Calculated properties

hexagonal Mn-Pt compound Mn₃Pt (P6₃/mmc, no. 194) by PBEsol (remark: doubtful: it includes the strain energy of another functional's geometry) -> formation energy -0.2 eV per atom
WMoO6 (P4cc), Nb substituting for Mo, 1 in 4 by PBEsol -> substitution energy -0.6 eV
rock-salt GdN(001) slab, 9.8 Å thick by PBEsol (remark: doubtful: it includes the strain energy of another functional's geometry) -> surface energy 1.0 J/m²
HfSiO4 (I-4m2), neutral O vacancy, under +1% of biaxial strain in the (001) plane (on the ordered crystal's own axes), 24-atom cell, from the pure elements by PBE -> formation energy 5.9 eV
tetragonal Al-Co compound AlCo (P4/mmm, no. 123) by LDA -> volume 11 Å³ per atom
tetragonal Si₂GeC (P-4m2, no. 115) by GFN1-xTB (tight binding) -> volume 16 Å³ per atom
orthorhombic ordered Ge₀.₂₅Si₀.₇₅O₂ (Cmmm, no. 65), neutral germanium on the silicon site (Ge_{Si}) (site 1 of 2), 24-atom supercell, referenced to the pure elements by r²SCAN (remark: doubtful) -> formation energy 3.4 eV
SnGe7C4 (Cm), P substituting for Ge (site 1 of 7), 1 in 21 by r²SCAN+D3(BJ) (remark: doubtful: it includes the strain energy of another functional's geometry) -> substitution energy 1.1 eV
ferroelectric orthorhombic ZrO₂(100) slab, 10.5 Å thick by PW91 -> ionization potential 7.2 eV
C49 TiSi2 (Cmcm), (001) surface, 5.3 Å film by PBEsol -> surface energy 1.9 J/m²
cubic ordered Mg₀.₇₅Zn₀.₂₅Te (P-43m, no. 215), iodine-for-tellurium substitution (I_{Te}), sublattice concentration 1/16 by SCAN (remark: doubtful: it includes the strain energy of another functional's geometry) -> substitution energy 1.2 eV
Ca2Cu (Pnma), (010) surface, 4.1 Å film by PBEsol -> work function 2.8 eV
GeTe, (100) film, about 12 Å thick by PBEsol -> electron affinity 3.8 eV
In2GaP2Sb (P3m1), neutral In vacancy (next to 1 P and 3 Sb), 24-atom cell by PBEsol (remark: doubtful) -> net spin moment of the cell 0.998 μB
trigonal PtTe₂ (platinum telluride) (P-3m1, no. 164), selenium-for-tellurium substitution (Se_{Te}), sublattice concentration 1/18 by PBE+D3(BJ) -> substitution energy 0.1 eV
InScN2 (Cm), (010) surface, 8.9 Å film by rev-vdW-DF2 -> electron affinity 3.5 eV